Computed values

monoclinic gallia, substitutional Cd on the Ga site (Cd$_{\mathrm{Ga}}$), charge 0, spin 1/2, on the Ga site with 6 O at a mean 2.00 Å, about C1 symmetry, nucleus: O with 2 Ga at 1.88 to 2.02 Å and 1 Cd at 2.17 Å, with the most spin by hybrid DFT (HSE06) => isotropic ¹⁷O hyperfine coupling a -37.6 MHz, axial ¹⁷O hyperfine coupling b (A∥ = a + 2b) -82.5 MHz, quadrupole coupling eQVzz/h of ¹⁷O -9.20 MHz, field-gradient asymmetry η 0.79, net spin on the atom (in its Voronoi cell) 0.522 electrons, net s spin on the atom (in its PAW sphere) 0.009 electrons
the reaction SiHF3* → SiF3* + H* on Si-terminated ZrSi2(021) (axes c < a < b) by RPBE//rev-vdW-DF2 (remark: not checked against measurements) => reaction energy (each species adsorbed separately) -0.79 eV
elemental silicon, interstitial Cr neighboring a substitutional Zn dopant (Cr$_{\mathrm{i}}$–Zn$_{\mathrm{Si}}$), spin-polarized, total moment 3 μB at charge state +1 and 4 μB at charge state 0 by HISS (remark: such values missed their lab check) => relaxation energy (charge +1, from the geometry of charge 0) 0.12 eV, Huang Rhys factor (charge +1, from the geometry of charge 0) 5.4, effective phonon energy (charge +1, along the +1/0 configuration coordinate) 22 meV, relaxation energy (charge 0, from the geometry of charge +1) 0.12 eV, Huang Rhys factor (charge 0, from the geometry of charge +1) 5.2, effective phonon energy (charge 0, along the +1/0 configuration coordinate) 23 meV
a-InZnO (In:Zn = 1:3), O atom (bonded to 1 In and 3 Zn; 3.34 Å from the defect) at an O vacancy holding two H (charge 0; as two H on metals; the missing O was bonded to 4 Zn; nearest metals Zn at 1.7 Å, Zn at 2.0 Å, Zn at 2.5 Å, Zn at 3.1 Å and Zn at 3.4 Å) by LAK on r2SCAN geometries (remark: such values missed their lab check; a learned potential made the glass; includes a lasting rearrangement of the glass) => quadrupole coupling C_Q of ¹⁷O 3.04 MHz
(01-12) surface of α-AlF$_{3}$ at its pentacoordinate site, reaction Al* + 3 F* + 3 CF3COOH(g) → Al vacancy + Al(CF3COO)3(g) + 3 HF(g) at a top Al atom (originally bonded to 5 F), 1.92 nm^2 surface supercell by r2SCAN+rVV10 (remark: this method missed its lab check on which materials etch) => overall reaction energy per atom removed 5.62 eV
RuTi [Pm-3m], vacancy-mediated migration of Na, substitutional on the Ti site, paired with V_Ti by optB86b-vdW on r2SCAN geometries (remark: not checked against measurements; may not be converged with the cell's size) => solute-vacancy binding energy (positive if they attract) -0.49 eV
gallium monoarsenide, substitutional Sn on the Ga site neighboring substitutional Si on the As site (Sn$_{\mathrm{Ga}}$–Si$_{\mathrm{As}}$), charge 0, C3v symmetry, local vibrational mode: the highest of 2, 2-fold degenerate by DFT (r2SCAN) => harmonic wavenumber 398 cm-1, harmonic wavenumber (64-site cell, one k-point) 403 cm-1, harmonic wavenumber (³⁰Si in place of ²⁸Si at the defect's Si) 387 cm-1
titanium(III) nitride [Fm-3m], vacancy-mediated migration of Be, substitutional on the Ti site, paired with V_Ti by optB86b-vdW on r2SCAN geometries (remark: the same calculation in r2SCAN missed its lab check) => activation energy of diffusion at a fixed vacancy concentration 2.96 eV
reaction Ru(Me-amd)2(CO)2* → Ru(Me-amd)2(CO)* + CO* on Ru(10-15) precovered with 11.8 H per nm², 1.69 nm² cell, Me-amd: N,N'-dimethylacetamidinate by optB88-vdW//rev-vdW-DF2 (remark: the same calculation in rev-vdW-DF2 missed its lab check on clean surfaces' barriers; DFT didn't follow the whole path) => energy of the transition state less that on the clean surface, both relative to the gas 1.64 eV
monoclinic hafnium dioxide, substitutional S on the O site neighboring substitutional Ba on the Hf site (S$_{\mathrm{O}}$–Ba$_{\mathrm{Hf}}$), charge 0, on the O site with 3 Hf at 2.04 to 2.14 Å, atom: S with 1 O at 1.68 Å, 5 Hf at 2.42 to 3.24 Å and 1 Ba at 2.74 Å, part of the defect by DFT (r2SCAN) => Bader charge of S (ground state) -0.10 e
perovskite SrZrO3 with 1 In for Zr and 1 interstitial H in 8 formula units, lowest arrangement found, stress-free, space group P1, pseudocubic axes a ≤ b ≤ c by DFT (LDA) (remark: the same calculation in PBEsol on the r2SCAN+rVV10 structure missed its lab check) => optical permittivity along a 4.58, optical permittivity along b 4.58, optical permittivity along c 4.51
a-InGaO (In:Ga = 1:5), H atom (neighbours In at 1.89 Å (which has 4 O), In at 2.01 Å (5 O); nearest O at 2.40 and 2.51 Å) at an O vacancy holding one H (charge -1; as H on metal; the missing O was bonded to 1 In and 2 Ga; nearest metals Ga at 1.6 Å, In at 1.7 Å, Ga at 2.2 Å, Ga at 3.3 Å and In at 3.4 Å) by HSE06 on r2SCAN geometries (remark: such values missed their lab check, which had only other elements; a learned potential made the glass; metals trap two of the electrons, and in HSE06 such forms are almost never as stable as charge +1; includes a lasting rearrangement of the glass) => quadrupole coupling C_Q of ²H 0.037 MHz, field-gradient asymmetry η 0.79